DFT results

zinc-blende GaAs, Vac_As–B_Ga, charge 0, spin 1/2, about Cs symmetry, nucleus: As with 4 Ga at 2.45 to 2.46 Å, 5.87 Å from the atom with the most spin, mean of 2 alike / DD-PBE0 on HSE06 geometries (remark: this charge is never the stable one) / ⁷⁵As nuclear quadrupole coupling constant 10.7 MHz / spin-up minus spin-down electron count in the atom's Voronoi cell 0.020 electrons